According to DFT-r2SCAN, AgMgPd in P6$_3$/mmc has a bare intraband plasma frequency ħω_p of 7.80 eV, an unscreened plasma energy (minimum over polarisation directions) of 7.55 eV, a −ε$_1$/ε$_2$ at 633 nm of 3.0, a solar absorptance α$_s$ (opaque) of 20 %, a daylight transmittance of a 10 nm film of 55 % and a spectral width of the indefinite-permittivity range of 0.00 eV. According to DFT-r2SCAN, MnNiZr$_4$ in I422 has a Zr 4d contribution to N(E$_F$) in states per eV per Zr atom of 1.27, a Mn 3d contribution to N(E$_F$) in states per eV per Mn atom of 0.54 and a Ni 3d contribution to N(E$_F$) in states per eV per Ni atom of 0.41. According to r2SCAN shifted to the HSE06 gap, Na$_2$Al$_2$Si$_3$O$_{10}$·3H$_2$O in Cc has a direct absorption onset at α = 1 μm⁻¹ of 7.30 eV, a computed excess of the optical onset over the energy gap of 0.87 eV, a direct absorption onset at α = 10 μm⁻¹ of 8.19 eV, an absorption coefficient at 589 nm from direct transitions of 0.00 per μm and a limiting efficiency of a 0.5-micrometre-thick solar cell based on the direct absorption spectrum of 0.0 %. According to DFT-r2SCAN, ZrPdAl2 in P4/mmm has a real part of the dielectric constant at a wavelength of 633 nm of 0.55 and an imaginary permittivity ε″ at 633 nm of 16. According to DFT-r2SCAN, BiGaO$_6$Ru in P4$_2$nm has a m$_e$* in the ab plane of 0.41 m_0 and a m$_e$* along c of 0.17 m_0. At the r2SCAN+rVV10 level, K$_2$PbS$_2$ in P2$_1$/c shows an effective mass of holes in the b direction of 1.8 m_0, a hole effective mass m$_h$* at 2° from [001] of 1.9 m_0 and a hole eff. mass (2° from bc-plane normal) of 6.9 m_0. According to DFT-HSE06, Br$_6$InRb$_2$Sc in R-3 has a computed E$_g$ (direct) of 3.17 eV and a computed E$_g$^SOC of 3.14 eV. At the DFT-r2SCAN level, As$_2$Ni$_6$Sr in P4/mmm shows a Drude plasma energy ħΩ_p of 3.27 eV, an rms band velocity at the Fermi level of 2.93 ×10⁵ m/s, a product of electrical resistivity ρ and carrier mean free path λ of 15.5 ×10⁻¹⁶ Ω m², a minimum plasma energy ħω_p of 2.71 eV, a Drude plasma energy (maximum over directions) of 3.52 eV and a ρλ product along the best axis of 13.1 ×10⁻¹⁶ Ω m². According to DFT-r2SCAN, Cu$_4$PdPt$_4$ in I4/mmm has a computed E$_g$^SOC of 0.00 eV. According to r2SCAN+rVV10, Rb2GdYSe4 in P-3m1 has a site-averaged Gd spin moment (incl. induced contributions) of 7 μB. At the DFT-r2SCAN level, Fe$_3$NiP$_8$ in P2/m (remark: metallic, and in good metals electrons carry most of the heat) shows a ratio of bulk to shear moduli (K/G) of 1.21, a longitudinal sound velocity v$_L$ of 8.44 km s⁻¹, a sound velocity v$_T$ (shear mode) of 5.30 km s⁻¹, an average elastic wave velocity v$_m$ of 5.83 km s⁻¹, a θ$_D$ of 741 K and a minimum lattice thermal conductivity of 1.9 W/(m K). According to DFT-r2SCAN, Mg$_3$Pt in P6$_3$/mmc has an occupation n_5d per Pt atom of 9.5 and a normalized first moment of the occupied Pt 5d projected density of states about E$_F$ of -3.42 eV.